{"compound": "BiAuS2", "space_group": "P2/c, monoclinic", "method": "r2SCAN+rVV10", "mean Bader charge (Bi) [e]": 1.36, "mean Bader charge (Au) [e]": 0.15, "mean Bader charge (S) [e]": -0.75}
{"compound": "Sc4Bi2PSe", "space_group": "P2/m", "method": "r2SCAN", "mean Bader charge (Sc) [e]": 1.59, "mean Bader charge (Bi) [e]": -1.47, "mean Bader charge (P) [e]": -1.94, "mean Bader charge (Se) [e]": -1.50}
{"compound": "Y3Co6Al2", "space_group": "Im-3m, cubic", "method": "r2SCAN", "mean Bader charge (Y) [e]": 1.44, "mean Bader charge (Co) [e]": -1.01, "mean Bader charge (Al) [e]": 0.97}
{"compound": "caesium silver antimony chloride double perovskite", "space_group": "Fm-3m, cubic", "method": "r2SCAN+rVV10", "mean Bader charge (Cs) [e]": 0.89, "mean Bader charge (Ag) [e]": 0.65, "mean Bader charge (Sb) [e]": 1.66, "mean Bader charge (Cl) [e]": -0.68}
{"compound": "KRh2P2", "space_group": "I4/mmm, tetragonal", "method": "r2SCAN", "mean Bader charge (K) [e]": 0.80, "mean Bader charge (Rh) [e]": -0.13, "mean Bader charge (P) [e]": -0.27}
{"compound": "Cr5Rh6Si", "space_group": "Immm, orthorhombic", "method": "r2SCAN", "mean Bader charge (Cr) [e]": 0.85, "mean Bader charge (Rh) [e]": -0.83, "mean Bader charge (Si) [e]": 0.72}
{"compound": "La5Co2B6", "space_group": "R-3m", "method": "r2SCAN", "mean Bader charge (La) [e]": 0.76, "mean Bader charge (Co) [e]": -0.50, "mean Bader charge (B) [e]": -0.47}
{"compound": "Mg4Pd7Pt", "space_group": "P-1, triclinic", "method": "r2SCAN", "mean Bader charge (Mg) [e]": 1.59, "mean Bader charge (Pd) [e]": -0.77, "mean Bader charge (Pt) [e]": -0.99}
{"compound": "CrPt6Ga", "space_group": "P4/mmm", "method": "r2SCAN", "mean Bader charge (Cr) [e]": 1.20, "mean Bader charge (Pt) [e]": -0.36, "mean Bader charge (Ga) [e]": 0.99}
{"compound": "SrSbAs", "space_group": "Cmm2, orthorhombic", "method": "r2SCAN+rVV10", "mean Bader charge (Sr) [e]": 1.41, "mean Bader charge (Sb) [e]": -0.55, "mean Bader charge (As) [e]": -0.86}
{"compound": "ZrF4", "space_group": "C2/c", "method": "r2SCAN", "mean Bader charge (Zr) [e]": 2.95, "mean Bader charge (F) [e]": -0.74}
{"compound": "La6Ni2Au", "space_group": "Immm", "method": "r2SCAN", "mean Bader charge (La) [e]": 0.82, "mean Bader charge (Ni) [e]": -1.46, "mean Bader charge (Au) [e]": -2.00}
{"compound": "La3GaO", "space_group": "Pm-3m, cubic", "method": "r2SCAN+rVV10", "mean Bader charge (La) [e]": 1.08, "mean Bader charge (Ga) [e]": -1.76, "mean Bader charge (O) [e]": -1.48}
{"compound": "Fe2TiIn", "space_group": "P4/mmm, tetragonal", "method": "r2SCAN", "mean Bader charge (Fe) [e]": -0.45, "mean Bader charge (Ti) [e]": 1.21, "mean Bader charge (In) [e]": -0.32}
{"compound": "Cs3RhH6", "space_group": "Fm-3m, cubic", "method": "r2SCAN", "mean Bader charge (Cs) [e]": 0.79, "mean Bader charge (Rh) [e]": 0.19, "mean Bader charge (H) [e]": -0.43}
{"compound": "SrCaRu2Ge2", "space_group": "P4mm, tetragonal", "method": "r2SCAN", "mean Bader charge (Sr) [e]": 1.31, "mean Bader charge (Ca) [e]": 1.33, "mean Bader charge (Ru) [e]": -0.67, "mean Bader charge (Ge) [e]": -0.65}
{"compound": "Mg2InBi", "space_group": "P21/m, monoclinic", "method": "r2SCAN+rVV10", "mean Bader charge (Mg) [e]": 1.47, "mean Bader charge (In) [e]": -1.11, "mean Bader charge (Bi) [e]": -1.83}
{"compound": "LaAu4Ge2", "space_group": "Cmmm, orthorhombic", "method": "r2SCAN", "mean Bader charge (La) [e]": 1.67, "mean Bader charge (Au) [e]": -0.45, "mean Bader charge (Ge) [e]": 0.06}
{"compound": "In8Ga2Bi", "space_group": "C2/m", "method": "r2SCAN", "mean Bader charge (In) [e]": 0.08, "mean Bader charge (Ga) [e]": -0.19, "mean Bader charge (Bi) [e]": -0.24}
{"compound": "Mg4ZrRh5", "space_group": "P4/mmm, tetragonal", "method": "r2SCAN", "mean Bader charge (Mg) [e]": 1.58, "mean Bader charge (Zr) [e]": 1.64, "mean Bader charge (Rh) [e]": -1.59}
{"compound": "SrCuZn6", "space_group": "P4/mmm, tetragonal", "method": "r2SCAN", "mean Bader charge (Sr) [e]": 1.35, "mean Bader charge (Cu) [e]": -0.39, "mean Bader charge (Zn) [e]": -0.16}
{"compound": "La9Al3O2", "space_group": "P-3m1, trigonal", "method": "r2SCAN", "mean Bader charge (La) [e]": 0.94, "mean Bader charge (Al) [e]": -1.71, "mean Bader charge (O) [e]": -1.47}
{"compound": "TiNbRhIr", "space_group": "I-4m2, tetragonal", "method": "r2SCAN", "mean Bader charge (Ti) [e]": 1.44, "mean Bader charge (Nb) [e]": 1.20, "mean Bader charge (Rh) [e]": -1.01, "mean Bader charge (Ir) [e]": -1.63}
{"compound": "Eu2ThH8", "space_group": "Immm, orthorhombic", "method": "r2SCAN", "mean Bader charge (Eu) [e]": 1.48, "mean Bader charge (Th) [e]": 2.21, "mean Bader charge (H) [e]": -0.65}
{"compound": "Sc2Pt4InSi", "space_group": "Amm2, orthorhombic", "method": "r2SCAN", "mean Bader charge (Sc) [e]": 1.70, "mean Bader charge (Pt) [e]": -1.19, "mean Bader charge (In) [e]": 0.48, "mean Bader charge (Si) [e]": 0.88}
{"compound": "C2H5O3Re", "space_group": "P21/c, monoclinic", "method": "r2SCAN+rVV10", "mean Bader charge (Re) [e]": 2.65, "mean Bader charge (H) [e]": 0.06, "mean Bader charge (C) [e]": -0.20, "mean Bader charge (O) [e]": -0.85}
{"compound": "Zr5Ge4", "space_group": "Pnma, orthorhombic", "method": "r2SCAN", "mean Bader charge (Zr) [e]": 1.31, "mean Bader charge (Ge) [e]": -1.64}
{"compound": "Rb3TeF8", "space_group": "I-42m, tetragonal", "method": "r2SCAN", "mean Bader charge (Rb) [e]": 0.92, "mean Bader charge (Te) [e]": 3.15, "mean Bader charge (F) [e]": -0.74}
{"compound": "Y8C3O", "space_group": "R-3m, rhombohedral", "method": "r2SCAN+rVV10", "mean Bader charge (Y) [e]": 1.38, "mean Bader charge (C) [e]": -2.41, "mean Bader charge (O) [e]": -1.58}
{"compound": "AcNp2F11", "space_group": "Ibam, orthorhombic", "method": "r2SCAN+U", "mean Bader charge (Ac) [e]": 2.55, "mean Bader charge (Np) [e]": 2.87, "mean Bader charge (F) [e]": -0.75}
{"compound": "FrTlBr2", "space_group": "R-3m, rhombohedral", "method": "r2SCAN+rVV10", "mean Bader charge (Fr) [e]": 0.84, "mean Bader charge (Tl) [e]": 0.68, "mean Bader charge (Br) [e]": -0.76}
{"compound": "Co2PdPt4Cu", "space_group": "P4mm, tetragonal", "method": "r2SCAN", "mean Bader charge (Co) [e]": 0.62, "mean Bader charge (Pd) [e]": 0.10, "mean Bader charge (Pt) [e]": -0.43, "mean Bader charge (Cu) [e]": 0.39}